Calculated properties

clean Mo(110), reaction MoCl5 → MoCl4* + Cl* at a full inhibitor layer of pyrrole (bound by pyrrole → C4H4N* + ½ H2; 4.6 per nm²), 1.54 nm² surface unit cell; rev-vdW-DF2//r²SCAN+rVV10 (remark: not checked against measurements; the inhibitors move aside, over an unknown barrier; the top may be a constrained point on the way into the layer); ΔE‡ relative to the separated reactants -0.40 eV
Be atom dissolved interstitially in amorphous Al2O3, net charge 0, mean of per-cell minimum-energy sites; r2SCAN meta-GGA (remark: this method missed its lab check; a learned potential made the glass); nearest-neighbour distance from Be 1.57 angstrom
gaseous Ti(OiPr)2, name: diisopropoxotitanium; ωB97X-D3(BJ); Hirshfeld partial charge on titanium 0.45 e; Hirshfeld charge on each isopropoxo ligand -0.23 e; unpaired spin population on titanium from Hirshfeld analysis 1.95; Hirshfeld spin population on each isopropoxo ligand 0.02
GaSb (#216), interstitial helium atom at a (110)-oriented antiphase boundary, q = 0; HSE06 on r²SCAN geometries (VASP) (remark: not checked against measurements); defect–fault interaction energy at the energetically preferred fault site, negative if attractive 0.026 eV; segregation energy at the lowest-energy site near the fault (negative = bound) -0.012 eV
W(110) with a terrace Br coverage of 0.9 nm⁻², etch step *WBr + *Br → WBr2(g) (the W is an adatom, and takes Br from the terrace), surface unit cell of 1.13 nm²; rev-vdW-DF2//r²SCAN+rVV10 (remark: not checked against measurements; the initial surface has a lower form); ΔEr for forming the adsorbed products, before they desorb -0.16 eV
Ti-site-substituted SrTiO3 in the perovskite structure (1 Hf per 4 f.u.), (111) film at +2% biaxial strain, space group P1, pseudocubic axes a ≤ b ≤ c, single domain at 0 K and fixed strain; DFT (PBEsol) (remark: the same calculation in r2SCAN+rVV10 missed its lab check; a very soft mode makes the permittivity uncertain normal to the film; for one orientation of the dopants; the cell is polar, so this may be a frozen ferroelectric's response; omits the quantum motion that keeps real SrTiO3 non-polar); lowest principal value of the static dielectric constant κ 44.7; intermediate principal value of the static permittivity tensor 69.1; largest eigenvalue of the static dielectric tensor 92.0
the reaction CH4* → CH3* + H* on Co/Si-terminated CoSi(100); rev-vdW-DF2 (remark: not checked against measurements); reaction energy at infinite separation of the adsorbed species 0.16 eV
O vacancy near the interface of SiO2 on the polar faces of GaN, amorphous SiO2 on GaN(000-1) (N face), interface no. 2, 2.7 Å from the interface into the SiO2, site with 2 Si nearest neighbours; TASK (remark: one site in one model; shallow levels aren't counted); energetically favoured charge state with EF at the top of the GaN valence band 2 e; stable charge q at the GaN conduction-band edge Fermi level position 0.00 e